Simulation summary

crystal & space group & system & functional & strain normal to the (10-10) plane [%] \\
\hline
rhombohedral ordered Ge0.7Si0.3 & R3m & -1.6% biaxial strain in the (10-10) plane & DFT (PBE) & 0.773 \\
rhombohedral C3Ti4 & R-3m & -1.5% biaxial strain in the (10-10) plane & DFT (PBEsol) & 1.933 \\
rhombohedral AgAu4La2Pb & R-3m & -1% biaxial strain in the (10-10) plane & DFT (PBE) & 1.476 \\
rhombohedral ordered Hf0.6Zr0.4O2 & R-3m & +4.5% biaxial strain in the (10-10) plane & DFT (PBEsol) & -4.471 \\
rhombohedral BiNaO2 & R-3m & +3% biaxial strain in the (10-10) plane & DFT (PBE) & -1.714 \\
Mn3PtN & R-3m & +3% biaxial strain in the (10-10) plane & DFT (PBEsol) & -3.576 \\
rhombohedral BaC2F2O6Pb2 & R-3m & -1.5% biaxial strain in the (10-10) plane & rev-vdW-DF2 & 1.249 \\
24R-carborundum & - & +0.8% biaxial strain in the (10-10) plane & DFT (PBE) & -0.252 \\